Calculations on a (010)-oriented surface of aluminum tantalum oxide AlTaO<sub>4</sub> (space group Pbcn, No. 60) (16.9 Å film) with PBE0@PBE yield a VBM depth below vacuum of 8.74 eV.
With RPBE, we obtain for substitutional germanium on the boron site in a sheet of Al1 B1 N2 (1 in 8) a VBM depth below vacuum of 3.22 eV.
Calculations on wurtzite AlP(11-20) surface (7.7 Å film) with PBE+D3 yield a VBM depth below vacuum of 5.76 eV.
Calculations on a free-standing 2D crystal of Bi1 Ge1 Sb1 Te4 (space group R3m, No. 160) (1 layer) with DFT-LDA (remark: doubtful) yield a VBM depth below vacuum of 5.38 eV.
Calculations on a free-standing 2D crystal of Ga1 In1 S1 Se1 (space group P3m1, No. 156) (1 layer) with HSE06@PBE yield a VBM depth below vacuum of 6.33 eV.
With DFT (PBE), we obtain for the (010) surface of monoclinic ZrO2 (space group P21/c) (5.2 Å film) a VBM depth below vacuum of 3.87 eV.
Calculations on B2 Te5(100) surface (space group I4/m, No. 87) (11.5 Å film) with hybrid DFT (HSE06) yield a VBM depth below vacuum of 5.55 eV.
Calculations on a sheet of 4H-PbI2 (space group P63mc) (3 layers) with HSE06@PBE yield a VBM depth below vacuum of 6.58 eV.
With DFT-LDA, we obtain for La2 O6 S1(001) surface (space group C2/c, No. 15) (12.1 Å film) a VBM depth below vacuum of 5.14 eV.
Calculations on a sheet of InGaS2 (space group P3m1) (2 layers) with r2SCAN+D3(BJ) yield a VBM depth below vacuum of 6.51 eV.
Calculations on a (001) thin film of magnesium sulfide MgS (about 10 Å thick) with DFT (PBE) yield a VBM depth below vacuum of 5.56 eV.
Calculations on a free-standing 2D crystal of Br1 Ga1 S1 (space group Pmmn, No. 59) (2 layers) with PBE+D3(BJ)+SOC yield a VBM depth below vacuum of 6.39 eV.